NiCu$_2$ in Pnma by DFT-r2SCAN -> unscreened Drude plasma frequency ħω_p 4.75 eV, lowest principal unscreened plasma frequency 4.26 eV, lowest plasmon energy 10.72 eV, plasmonic quality factor −ε$_1$/ε$_2$ at 633 nm 0.50, total solar absorptance of an opaque surface 32 %, daylight transmittance of a 10 nm film 25 %
Ca$_2$MgCu$_3$As$_4$ in P-4m2 by DFT-r2SCAN -> unscreened Drude plasma frequency ħω_p 4.54 eV, lowest principal unscreened plasma frequency 0.50 eV, lowest plasmon energy 14.83 eV, total solar absorptance of an opaque surface 53 %, daylight transmittance of a 10 nm film 36 %, spectral width of the indefinite-permittivity range 1.10 eV
Ni$_2$Pd$_3$Cu in P4/mmm by DFT-r2SCAN -> unscreened Drude plasma frequency ħω_p 6.09 eV, lowest principal unscreened plasma frequency 5.77 eV, plasmonic quality factor −ε$_1$/ε$_2$ at 633 nm 0.75, total solar absorptance of an opaque surface 28 %, daylight transmittance of a 10 nm film 24 %, spectral width of the indefinite-permittivity range 0.00 eV
ScZr$_2$Ni in Cmcm by DFT-r2SCAN -> unscreened Drude plasma frequency ħω_p 2.82 eV, lowest principal unscreened plasma frequency 2.50 eV, lowest plasmon energy 15.49 eV, plasmonic quality factor −ε$_1$/ε$_2$ at 633 nm 0.13, total solar absorptance of an opaque surface 39 %, daylight transmittance of a 10 nm film 19 %
YPdCu$_4$ in P-6m2 by DFT-r2SCAN -> unscreened Drude plasma frequency ħω_p 5.17 eV, lowest principal unscreened plasma frequency 4.29 eV, plasmonic quality factor −ε$_1$/ε$_2$ at 633 nm 0.64, total solar absorptance of an opaque surface 31 %, daylight transmittance of a 10 nm film 35 %, spectral width of the indefinite-permittivity range 0.00 eV
Ni$_3$Ru$_2$Ir$_4$ in C2/m by DFT-r2SCAN -> unscreened Drude plasma frequency ħω_p 4.77 eV, lowest principal unscreened plasma frequency 3.61 eV, plasmonic quality factor −ε$_1$/ε$_2$ at 633 nm 0.57, total solar absorptance of an opaque surface 24 %, daylight transmittance of a 10 nm film 8 %, spectral width of the indefinite-permittivity range 0.00 eV
BaPd$_2$In$_2$Ga in P4/mmm by DFT-r2SCAN -> unscreened Drude plasma frequency ħω_p 4.20 eV, lowest principal unscreened plasma frequency 2.73 eV, lowest plasmon energy 10.84 eV, plasmonic quality factor −ε$_1$/ε$_2$ at 633 nm 0.07, total solar absorptance of an opaque surface 40 %, daylight transmittance of a 10 nm film 26 %
Ag$_4$GaAl$_3$ in C2/m by DFT-r2SCAN -> unscreened Drude plasma frequency ħω_p 7.57 eV, lowest principal unscreened plasma frequency 6.47 eV, lowest plasmon energy 12.41 eV, plasmonic quality factor −ε$_1$/ε$_2$ at 633 nm 0.94, total solar absorptance of an opaque surface 20 %, daylight transmittance of a 10 nm film 21 %
Pt$_2$Te in P6$_3$/mmc by DFT-r2SCAN -> unscreened Drude plasma frequency ħω_p 6.24 eV, lowest principal unscreened plasma frequency 5.66 eV, lowest plasmon energy 12.49 eV, plasmonic quality factor −ε$_1$/ε$_2$ at 633 nm 0.47, total solar absorptance of an opaque surface 33 %, daylight transmittance of a 10 nm film 22 %
LaPt$_3$Ga$_2$ in P6/mmm by DFT-r2SCAN -> unscreened Drude plasma frequency ħω_p 5.67 eV, lowest principal unscreened plasma frequency 3.72 eV, lowest plasmon energy 13.10 eV, plasmonic quality factor −ε$_1$/ε$_2$ at 633 nm 0.12, total solar absorptance of an opaque surface 39 %, daylight transmittance of a 10 nm film 33 %
Ti5Ru4Ag in P4/mmm by DFT-r2SCAN -> unscreened Drude plasma frequency ħω_p 3.55 eV, lowest principal unscreened plasma frequency 2.57 eV, lowest plasmon energy 11.30 eV, total solar absorptance of an opaque surface 44 %, daylight transmittance of a 10 nm film 14 %, spectral width of the indefinite-permittivity range 0.00 eV
Mg4RhPt2 in R-3m by DFT-r2SCAN -> unscreened Drude plasma frequency ħω_p 4.51 eV, lowest principal unscreened plasma frequency 4.43 eV, lowest plasmon energy 7.03 eV, plasmonic quality factor −ε$_1$/ε$_2$ at 633 nm 0.51, total solar absorptance of an opaque surface 33 %, daylight transmittance of a 10 nm film 29 %
ScTa$_2$Ru$_2$ in Cmcm by DFT-r2SCAN -> unscreened Drude plasma frequency ħω_p 3.46 eV, lowest principal unscreened plasma frequency 2.61 eV, lowest plasmon energy 15.62 eV, total solar absorptance of an opaque surface 43 %, daylight transmittance of a 10 nm film 14 %, spectral width of the indefinite-permittivity range 0.00 eV
Ba$_2$AgSe$_3$ in Cmcm by r2SCAN+rVV10 -> unscreened Drude plasma frequency ħω_p 1.49 eV, lowest principal unscreened plasma frequency 1.01 eV, lowest plasmon energy 11.44 eV, total solar absorptance of an opaque surface 74 %, daylight transmittance of a 10 nm film 94 %, spectral width of the indefinite-permittivity range 0.00 eV
MgIrZnSi in P-3m1 by DFT-r2SCAN -> unscreened Drude plasma frequency ħω_p 5.35 eV, lowest principal unscreened plasma frequency 0.89 eV, lowest plasmon energy 17.83 eV, total solar absorptance of an opaque surface 50 %, daylight transmittance of a 10 nm film 38 %, spectral width of the indefinite-permittivity range 0.35 eV
CaBe2Ge2-type NdNi₂As₂ by DFT-r2SCAN -> unscreened Drude plasma frequency ħω_p 3.95 eV, lowest principal unscreened plasma frequency 3.20 eV, lowest plasmon energy 17.26 eV, total solar absorptance of an opaque surface 45 %, daylight transmittance of a 10 nm film 26 %, spectral width of the indefinite-permittivity range 0.00 eV
BaPd3Ag9 in C2/m by DFT-r2SCAN -> unscreened Drude plasma frequency ħω_p 4.77 eV, lowest principal unscreened plasma frequency 4.63 eV, plasmonic quality factor −ε$_1$/ε$_2$ at 633 nm 0.67, total solar absorptance of an opaque surface 34 %, daylight transmittance of a 10 nm film 39 %, spectral width of the indefinite-permittivity range 0.00 eV
YAuIn$_2$ in P4/mmm by DFT-r2SCAN -> unscreened Drude plasma frequency ħω_p 6.08 eV, lowest principal unscreened plasma frequency 5.50 eV, lowest plasmon energy 12.44 eV, plasmonic quality factor −ε$_1$/ε$_2$ at 633 nm 0.53, total solar absorptance of an opaque surface 32 %, daylight transmittance of a 10 nm film 20 %
Sr$_2$ZrPd$_3$Sb$_4$ in P-4m2 by DFT-r2SCAN -> unscreened Drude plasma frequency ħω_p 3.28 eV, lowest principal unscreened plasma frequency 0.89 eV, lowest plasmon energy 13.54 eV, total solar absorptance of an opaque surface 53 %, daylight transmittance of a 10 nm film 36 %, spectral width of the indefinite-permittivity range 0.77 eV
AgZnAl in P3m1 by DFT-r2SCAN -> unscreened Drude plasma frequency ħω_p 6.58 eV, lowest principal unscreened plasma frequency 6.03 eV, lowest plasmon energy 11.50 eV, plasmonic quality factor −ε$_1$/ε$_2$ at 633 nm 1.0, total solar absorptance of an opaque surface 19 %, daylight transmittance of a 10 nm film 13 %
Hf$_2$ZrPd$_4$Si$_4$ in Immm by DFT-r2SCAN -> unscreened Drude plasma frequency ħω_p 1.83 eV, lowest principal unscreened plasma frequency 1.25 eV, lowest plasmon energy 18.55 eV, total solar absorptance of an opaque surface 48 %, daylight transmittance of a 10 nm film 26 %, spectral width of the indefinite-permittivity range 0.00 eV
TiIrAuZn in P4mm by DFT-r2SCAN -> unscreened Drude plasma frequency ħω_p 4.53 eV, lowest principal unscreened plasma frequency 4.42 eV, lowest plasmon energy 12.64 eV, plasmonic quality factor −ε$_1$/ε$_2$ at 633 nm 0.04, total solar absorptance of an opaque surface 42 %, daylight transmittance of a 10 nm film 23 %
Sr$_2$Ir$_3$PdSn$_4$ in P-4m2 by DFT-r2SCAN -> unscreened Drude plasma frequency ħω_p 3.68 eV, lowest principal unscreened plasma frequency 2.15 eV, lowest plasmon energy 12.63 eV, plasmonic quality factor −ε$_1$/ε$_2$ at 633 nm 0.56, total solar absorptance of an opaque surface 37 %, daylight transmittance of a 10 nm film 38 %
Sr$_2$GaGe in P2$_1$/m by DFT-r2SCAN -> unscreened Drude plasma frequency ħω_p 2.10 eV, lowest principal unscreened plasma frequency 1.17 eV, lowest plasmon energy 11.71 eV, total solar absorptance of an opaque surface 58 %, daylight transmittance of a 10 nm film 29 %, spectral width of the indefinite-permittivity range 0.21 eV